Simulation summary

Within ωB97M-V//ωB97X-D3(BJ), the gas-phase reaction of Al(N(CH3)2)3 with HBr to form Al(N(CH3)2)2Br and HN(CH3)2 is found to have a ΔH_rxn at 298 K of -79.8 kJ mol⁻¹, a reaction free energy ΔG at 100 °C and 1 bar of -94.2 kJ mol⁻¹, a reaction free energy ΔG at 200 °C and 1 bar of -98.0 kJ mol⁻¹, a reaction free energy ΔG at 300 °C and 1 bar of -101.6 kJ mol⁻¹ and a reaction free energy ΔG at 400 °C and 1 bar of -105.2 kJ mol⁻¹.
Within BEEF-vdW on rev-vdW-DF2 geometries, an ordered monolayer of the carboxylic acid C7H6O2 (R-COOH → RCOO* + ½ H2, R = phenyl) on bare Al(111) (4.15 molecules per nm², 2 per cell) (remark: this kind of calculation missed its lab check; such changes were mostly too negative; a thicker slab binds a little more weakly) is found to have a work function change upon coating of -1.51 eV.
Within binary-encounter-Bethe (BEB) theory on Hartree-Fock orbitals with an ωB97M-V threshold, gaseous TeMe(OtBu) (name: (tert-butoxo)(methyl)tellurium) (remark: not checked against measurements) is found to have a total EI cross section (8 eV) of 0.0734 Å², a total EI cross section (10 eV) of 0.795 Å², a total EI cross section (12 eV) of 1.59 Å², a total EI cross section (15 eV) of 3.32 Å², a total EI cross section (20 eV) of 7.52 Å² and a total EI cross section (30 eV) of 13.7 Å².
Within HSE06 on r2SCAN geometries, an O atom (bonded to 1 In and 2 Ga; 2.91 Å from the defect) at an O vacancy with one H 3.4 Å away (charge +1; as H on metal; the missing O was bonded to 1 In and 3 Ga; the metals nearest to the vacant site are Ga at 1.8 Å, Ga at 2.0 Å, Ga at 2.2 Å, In at 2.7 Å and Ga at 3.3 Å) in amorphous In-Ga mixed oxide with a molar In-to-Ga ratio of 1:2 (remark: such values missed their lab check; a learned potential made the glass) is found to have an oxygen-17 quadrupolar coupling C_Q of 6.52 MHz.
Within r2SCAN+rVV10, initially clean ZrN(100) after adsorption of 2.4 Cl atoms per nm² (simulation cell with a 0.84 nm² cross-section parallel to the surface) is found to have a broken back-bond count per simulation cell of 0.
A Zn atom (bonded to 4 O and 1 H; to 4 O without the defect; 1.76 Å from the defect) at interstitial H (charge -1; as H on metal; nearest metals Zn at 1.6 Å, Zn at 1.8 Å, Zn at 3.1 Å, Zn at 3.2 Å and Ga at 3.3 Å) in amorphous Ga-Zn mixed oxide with a molar Ga-to-Zn ratio of 1:5 was studied in HSE06 on r2SCAN geometries (remark: such values missed their lab check; a learned potential made the glass; usually not the lowest form at this charge), where its zinc-67 quadrupolar coupling C_Q equals 20.1 MHz.
Within optB88-vdW//rev-vdW-DF2, the reaction Co(tmeda)Cl2* → Co(tmeda)Cl* + Cl* on Co/Si-terminated CoSi(100) precovered with 5.1 CH3 per nm² (1.56 nm² cell, tmeda: tetramethylethylenediamine) (remark: the same calculation in rev-vdW-DF2 missed its lab check on clean surfaces' barriers; the barrier may be too high, as the path starts above the reactants' lowest state; the clean surface was searched harder than the layer; it binds differently on the clean surface) is found to have a transition-state energy relative to that on the clean surface, both referenced to the gas phase of 2.16 eV.
A Ru_Si center in Ni2Si (dinickel silicide) (Pnma, #62) (rich limits from the elemental reference phases or the onset of spontaneous vacancy formation, neglecting secondary compound phases) was studied in optB86b-vdW on r2SCAN geometries (remark: not checked against measurements), where its dissolution energy of Ru from bulk Ru (Ni-rich) equals 1.38 eV and its dissolution energy of Ru from bulk Ru (Si-rich) equals 2.99 eV.
The N_P–P_In complex in zinc blende indium monophosphide (charge +1, spin 1/2, about C3v symmetry, nucleus: In with 1 N at 2.21 Å and 3 P at 2.56 to 2.58 Å, 2.21 Å from the atom with the most spin, mean of 3 alike) was studied in DD-PBE0 on HSE06 geometries (remark: this charge is never the stable one; the isotropic part lacks core polarization), where its ¹¹⁵In isotropic hyperfine constant equals -144 MHz and its ¹¹⁵In dipolar hyperfine coupling T (A∥ = A_iso + 2T) equals -2.79 MHz.
Within HISS, Al on As's site in zinc-blende AlAs (F-43m) (net spin 1 μB at charge -1 and 0 μB at charge -2) is found to have a generalised configuration coordinate offset ΔQ between the -1 and -2 charge states of 1.92 amu^½ Å and a largest single-atom relaxation between charge states -1 and -2 of 0.10 Å.
the dissociation of adsorbed NH3 to adsorbed NH2 and H on Ir(211) with 1.6 preadsorbed acetylacetonate ligands per nm² (1.82 nm² cell, acac: acetylacetonate) was studied in rev-vdW-DF2 (remark: this method missed its lab check on clean surfaces' barriers; the layer rearranges into a lower form than its reference; the layer has a lower arrangement that the search missed; counts from the reactant's rearranged layer; the search may have missed a lower arrangement of the layer), where its barrier height from the adsorbed reactant to the transition state equals 1.14 eV.
Within r2SCAN, a Ga atom (bonded to 5 O; 3.10 Å from the defect) at an O vacancy holding two H (charge 0; as two H on metals; the missing O was bonded to 1 In, 1 Ga and 1 Zn; nearest metals Ga at 1.8 Å, Zn at 1.9 Å, In at 2.2 Å, Ga at 3.2 Å and Ga at 3.5 Å) in amorphous indium gallium zinc oxide with an atomic ratio of In:Ga:Zn = 3:2:1 (remark: not checked against measurements; a learned potential made the glass; with the core hole its sign may differ) is found to have an initial-state gallium 1s core-electron binding energy minus its mean value in the film without defects of 0.06 eV and an initial-state contribution to the Ga 1s binding energy shift, referenced to the same atom with no defect present of -0.01 eV.